Simulation summary

Task: estimate the r2SCAN+rVV10 result for FeKO$_{6}$Cl (P312, No. 149).
Answer: volume 12.5 Å³ per atom

Q: What does WC give for AlB$_{4}$As$_{5}$ (R3m, No. 160) (remark: doubtful: it includes the strain energy of another functional's geometry)?
A: The formation energy is 0.04 eV per atom.

Q: What does PET-MAD-S 1.6 (machine-learned potential) give for MgAs$_{2}$ (I4$_{1}$22, No. 98) (remark: without LO-TO splitting)?
A: The highest zone-center phonon is 281 cm⁻¹.

Task: estimate the rVV10 result for graphite (C) (P63/mmc) (+2.4% shear strain between [11-20] and [0001]) (remark: doubtful: the differences between the cells may be largely numerical noise or rounding; without LO-TO splitting).
Answer: highest zone-center phonon 1560 cm⁻¹
When unstrained C (hexagonal graphite, P63/mmc) is measured, the highest zone-centre phonon is 1588 cm⁻¹ (298 K, E1u mode, infrared-active, infrared reflectance).